{"formula": "amorphous HfO2/amorphous InGaZnO4 heterostructure", "case": "Zn atom (bonded to 4 O at 1.96 to 2.04 Å; 1.9 Å from the defect's centre; 1.2 Å into the amorphous HfO2 from the interface) at an O vacancy with added 2 F (charge +2; 0.9 Å into the amorphous HfO2 from the interface) in a stack", "xc": "r²SCAN ΔSCF on HSE06 geometries", "remark": "atoms' shifts narrowly missed their lab check; one small model of the interface; includes a wider rearrangement of the stack; atoms move off their sites; the band offset between the layers probably has the wrong sign", "EB − ⟨EB⟩ for Zn 2p (average taken inside the amorphous InGaZnO4 without the defect) [eV]": 0.17}
{"formula": "(0001) slab in vacuum with 2 cation layers cleaved from bulk wurtzite AlN (space group P6_3mc)", "case": "2×2 cell, with 3 × (OH⁻ added on the positive face and H⁺ added on the negative face) per 33 Å² cell, faces named by its polarization as cut", "xc": "PBEsol on r²SCAN+rVV10 geometries", "remark": "not checked against measurements; the film left that phase as it relaxed, and what it became depends on the search; the phase may yet survive in DFT; rough, as the bare film leaves this phase", "formation energy per pair of surface charges from the clean film and H2O (negative when energetically favoured) [eV]": -2.249}
{"formula": "gas-phase ion-pair formation e⁻ + BMe2(OEt) → BMe(OEt)⁺ + CH3⁻ + e⁻", "xc": "PBE0-D3(BJ)//ωB97X-D3(BJ)", "remark": "not checked against measurements", "thermochemical threshold Eth(0 K) [eV]": 9.95}
{"formula": "gas-phase dissociation Te(OMe)2 → Te(OMe) + OCH3", "xc": "B2GP-PLYP-D3(BJ)//ωB97X-D3(BJ)", "remark": "not checked against measurements", "bond cleavage energy at 0 K [eV]": 2.36}
{"formula": "W(NtBu)2(NMe2)2 adsorbed on α-cristobalite SiO2(101) with 4.9 Si-CH3 per nm²", "case": "coverage 0.61 per nm², intact", "xc": "RPBE-D3//r²SCAN+rVV10", "remark": "not checked against measurements", "adsorption energy, negative when adsorption is favourable [eV]": -0.69}
{"formula": "gaseous NbBr", "case": "name: niobium monobromide", "xc": "ωB97X-D3(BJ)", "Hirshfeld charge on Nb [e]": 0.27, "Hirshfeld charge on Br [e]": -0.27, "Hirshfeld spin density on Nb": 3.91, "Hirshfeld spin density on Br": 0.09}
{"formula": "amorphous SiOₓ with x = 1.75 (modelled as Si40O70)", "case": "reaction Si-O + H2O → Si-OH + H-O of one molecule with one Si-O bond, at one 1.63 Å bond picked as typical, with the attacked Si bonded to 4 O, and the leaving O to 2 Si at an angle of 139° to the bond", "xc": "PBE0-D3(BJ) on r²SCAN+rVV10 geometries", "remark": "the same calculation in r2SCAN+rVV10 missed its lab check on reaction energies; the glass is a bond-switching model; other bonds change too", "energy change on reaction, starting from the free gas and the gas-free glass (negative when favoured) [eV]": 0.73}
{"formula": "SiH3 adsorbate on the silicon-terminated (111) face of C54-structured TiSi2 already covered by 17.6 additional silicon atoms per square nanometer", "case": "1.36 nm² cell", "xc": "rev-vdW-DF2", "remark": "the surface itself rearranges; the layer rearranges into a lower form than its reference; the layer has a lower arrangement that the search missed; the search may have missed a lower arrangement of the layer", "Bader charge on the adsorbate (net) [e]": 0.06, "change in surface work function after adsorption [eV]": 0.04, "wavenumber of the stiffest harmonic adsorbate mode [cm^-1]": 2147}
{"formula": "rearranged MoCl6⁺ → MoCl5 + Cl⁺ (gas phase)", "xc": "ωB97M-V//ωB97X-D3(BJ)", "remark": "not checked against measurements; far from the other functionals", "dissociation energy at 0 K [eV]": 5.18}
{"formula": "reaction Ni(iPr-dad)2(g) + 1/2 Si2H6(g) → NiSi(s) + 10/3 CH3CHCH2(g) + 2 CH3CN(g) + 2 HCN(g) + 7/2 H2(g)", "case": "iPr-dad: 1,4-diisopropyl-1,4-diazabutadiene", "xc": "rev-vdW-DF2", "remark": "this method missed its lab check, putting depositions too far uphill", "ΔE_elec of reaction [eV]": 5.65, "reaction free energy at 200 °C with each gas at 1 bar [eV]": -2.55, "reaction free energy at 300 °C with each gas at 1 bar [eV]": -4.03, "reaction free energy at 400 °C with each gas at 1 bar [eV]": -5.52}
{"formula": "α-beryllium monoxide", "case": "P in an interstitial position, in the growth that favours it most, with chemical potentials relative to the elements of 0 eV for P", "xc": "r²SCAN with HSE06 band edges", "remark": "a lower state may be missing; not checked against measurements", "defect formation energy at the valence band maximum (q = +1) [eV]": 7.13, "defect formation energy at the valence band maximum (q = 0) [eV]": 11.41, "defect formation energy at the valence band maximum (q = -1) [eV]": 17.20, "defect formation energy E^f for a mid-gap Fermi level [eV]": 11.41}
{"formula": "missing O atom near the interface of amorphous Al2O3 with amorphous In3GaZn2O8", "case": "5.2 Å into the amorphous Al2O3 from interface 1, at a site bonded to 4 Al", "xc": "HISS", "remark": "one site in one model; one charge is only metastable; a nearby site is lower; a lower state of another sort isn't counted; a lower structure may be missing; the same calculation in HSE06 missed its lab check", "ε(+2/+1) − E_VBM, a-In3GaZn2O8 [eV]": 4.59, "ε(+2/0) − E_VBM, a-In3GaZn2O8 [eV]": 4.21}
{"formula": "gas-phase dissociation MoO(Me-amd)2⁺ → MoO(Me-amd) + Me-amd⁺ (rearranged)", "case": "Me-amd: N,N'-dimethylacetamidinato", "xc": "ωB97M-V//ωB97X-D3(BJ)", "remark": "not checked against measurements", "dissociation energy at 0 K [eV]": 7.12}
{"formula": "Re segregated at the Σ5 (210)[001] symmetric tilt grain boundary in bcc Mo", "case": "one solute atom per 0.89 nm²", "xc": "DFT-PBEsol", "remark": "only its sign in r2SCAN was checked against measurements", "Rice-Wang change in cleavage work per impurity atom (negative when embrittling), impurity at its minimum-energy site on either cleaved surface [eV]": 0.19}
{"formula": "gas-phase ion-pair formation e⁻ + InMeCl → InMe⁺ + Cl⁻ + e⁻", "xc": "r²SCAN-D4//ωB97X-D3(BJ)", "remark": "not checked against measurements", "thermochemical threshold Eth(0 K) [eV]": 6.67}
{"formula": "Ti-substituted wurtzite GaN (cation-site fraction 18.8%) with compensating cation vacancies (cation-site fraction 6.25%)", "case": "stress-free, one quasi-random Ga36Ti9N48 cell, uniform polarization reversal through the layered hexagonal structure", "xc": "r²SCAN+rVV10", "remark": "not checked against measurements", "polarization reversal barrier [meV per formula unit]": 274.5, "reaction energy of polarization switching, E_final − E_initial, without dopant rearrangement [meV per formula unit]": 25.6, "spontaneous polarisation along c, taken as half the switched charge [μC cm⁻²]": 130.4}